[r²SCAN] Sr4Cu3Zn (Pmm2): electrons per atom (filled shells, Cu 3d) = 9.9, band centre from the Fermi level (filled shells, Cu 3d) = -2.93 eV, electrons per atom (filled shells, Zn 3d) = 10, band centre from the Fermi level (filled shells, Zn 3d) = -7.41 eV
[r2SCAN+U] O8 P2 Pu1 Ra1 (C2/c, #15): mean Bader charge (Ra) = 1.76 e, mean Bader charge (Pu) = 2.65 e, mean Bader charge (P) = 3.87 e, mean Bader charge (O) = -1.52 e
[r2SCAN+rVV10] Au1 Ga1 Te2 (Pna2₁, #33): band centre from the Fermi level (filled shells, Te 5s) = -12.00 eV, electrons per atom (filled shells, Te 5p) = 4.3, band centre from the Fermi level (filled shells, Te 5p) = -3.51 eV
[r²SCAN] B7 Mo3 Y1 (Pnma, #62): energy of formation = -0.59 eV per atom
[r²SCAN] Au4 In1 La2 Si3 (P4̄m2, #115): interband ε2 (0.5 eV) = 43, interband ε2 (0.75 eV) = 27, interband ε2 (1 eV) = 18, interband ε2 (1.25 eV) = 15, interband ε2 (1.5 eV) = 18, interband ε2 (2 eV) = 22
[r2SCAN+rVV10] C₄H₆N₄O₂ (Cmcm, #63): mean electron mass = 2.00 electron masses
[r²SCAN] Au1 Ga8 Pd2 (C2/m, #12): energy of formation = -0.24 eV per atom
[r²SCAN] Mn1 Sn1 (P6₃/mmc, #194): magnetisation = 0.91 T, spin polarisation at Fermi level = -4 %
[r2SCAN+rVV10] C₁₂H₈F₁₂I₂N₂ (P1̄, #2): mean Bader charge (C) = 0.81 e, mean Bader charge (H) = 0.06 e, mean Bader charge (N) = -1.35 e, mean Bader charge (I) = 0.21 e, mean Bader charge (F) = -0.66 e
[r2SCAN+rVV10] Ca1 In2 Sb1 (I4̄m2, #119): volume = 26.4 Å³ per atom
[r²SCAN] CrMnP (P-62m): mean Bader basin volume (Cr) = 11.3 Å³, mean Bader basin volume (Mn) = 11.3 Å³, mean Bader basin volume (P) = 18.3 Å³
[r²SCAN] Bi1 Co1 La4 (C2/c, #15): states at the Fermi level = 0.72 per eV per atom
[r2SCAN+rVV10] C6H13NO4 (P2/c): gap slope with pressure = 17.8 meV/GPa, calculated gap slope with log volume = -0.30 eV, calculated least direct gap slope with log volume = -0.41 eV, hydrostatic bulk modulus = 16.6 GPa
[r2SCAN+rVV10] Ag2 Ga1 Sn1 Te4 (Fmm2, #42), Sn-119 Mossbauer data: isomer shift against CaSnO3 or SnO2 (Sn) = 2.85 mm/s, quadrupole splitting (Sn) = 0.18 mm/s, field gradient Vzz (Sn) = -2.12 ×10²¹ V/m², field gradient's asymmetry (Sn) = 0.35
[r²SCAN] Mg1 Pd1 Y1 (P6̄2m, #189): wavelength (dip in reflectance) = 410 nm, reflectance (dip in reflectance) = 40 %
[r²SCAN] Ag6Au5Zn (Immm): resistivity times mean free path along worst axis = 11.5 ×10⁻¹⁶ Ω m²